DFT results

1. hydroxyl-covered monoclinic ZrO₂(-111) with a bridging OH density of 4.5 × 10¹⁴ cm⁻², surface Zr atom (bonded to 6 O, and to O of the adsorbate; 1.5 Å below the adsorbate-free surface's top heavy atom) beside the adsorbed product of the step (O)2Zr(C5H5)(NMe2)* + H2O → (O)2Zr(C5H5)(OH)* + HNMe2 (earlier: ZrCp(NMe2)3 binds at O-H and loses NMe2 as HNMe2, then the grafted group loses NMe2 as HNMe2 to another O-H), adsorbed at a surface density of 0.75 × 10¹⁴ per cm²: r²SCAN ΔSCF on r²SCAN+rVV10 geometries (remark: its lab check passed, but had no case like this; its calibration, in a metal, may not carry over; the product may have lower forms; less sure for a transition metal in a compound) E_B(Zr 3d5/2) (adsorbate-free surface E_vac = 0, calibrated to one experimental line) 186.15 eV